Q: What does HSE give for Pb5SnO8 (space group P2/m) (remark: doubtful: it includes the strain energy of another functional's geometry)?
A: The mixing enthalpy with respect to Pbam Pb3O4 and Pbam Sn3O4 is -109.6 meV atom⁻¹.